Computed values

Calculations on V2W2IrPt3 [I-4m2] with r²SCAN yield a density of 17.84 g/cm3, an energy relative to competing phases of 56 meV/atom, a cohesive energy per atom of 6.59 eV/atom and a DOS(E_F) of 0.46 per eV per atom.
Calculations on WCo6Ga(1 1 0) [Fm-3m] with r²SCAN yield an E_surf of 2.48 J m⁻².
Calculations on CrOF [Pmmn] with r2SCAN+U+rVV10 yield a density of 4.50 g/cm3 and an energy relative to competing phases of 43 meV/atom.
With r²SCAN, we obtain for ThPtGe(1 0 0) [F-43m] an E_surf of 1.20 J m⁻².
Calculations on RhPd4Ga2Al4 [P-3m1] with r²SCAN yield a density of 7.86 g/cm3, an energy relative to competing phases of 58 meV/atom, a cohesive energy per atom of 4.59 eV/atom and a DOS(E_F) of 0.43 per eV per atom.
Calculations on TaIr2(0 1 3) [Pnma] with r²SCAN yield a workfunction of 5.08 eV.
Calculations on ZrTc [Pm-3m] with r²SCAN yield a shear modulus of elasticity of 70 GPa and a tensile modulus of 186 GPa.
Calculations on Ni3Al2Ge [P4/mmm] with r²SCAN yield a volume of 11.9 Å³/atom.
Calculations on the H_i defect in LiCu3TiTe4 [P-43m] with the study of a defect (r2SCAN, against HSE06's band edges) yield a formation energy of the defect with the Fermi level at mid-gap, under growth conditions that favour it of 1.87 eV and a ΔE_form(H_i, q = +1) at the VBM of 1.21 eV.
With r2SCAN+U, we obtain for KBa5BiZn3Ge5O21 [P21] a density of 5.08 g/cm3 and an energy relative to competing phases of 35 meV/atom.
With r²SCAN, we obtain for Mg26AlSbSe26(1 1 0) [F-43m] an E_surf of 0.50 J m⁻².
Calculations on CsBa2La4Al3Ti2Ta2O22 [P4/mmm] with r²SCAN yield a total magnetic moment per atom of 0.00 μ_B/atom.